Calculated properties

Q: What does r²SCAN give for Na2Se2O7 (P-1) (at 300 K)?
A: The κ_lat (a axis) is 0.89 W m-1 K-1 and the κL along c is 1.1 W m-1 K-1.

Task: estimate the r²SCAN result for KBe2(BO3)F2 (R-3c) (at 300 K).
Answer: κ_lat (a axis) 5.0 W m-1 K-1, lattice thermal conductivity κl in the b direction 5.0 W m-1 K-1 and κL along c 1.3 W m-1 K-1
Experimentally, KBe2(BO3)F2 (R32) has a thermal conductivity of 2.5 W/(m K) (single crystal).